Simulation summary

According to r2SCAN+D4, monoclinic C20F18 (space group C2) has a heat of formation of -0.9 eV/atom.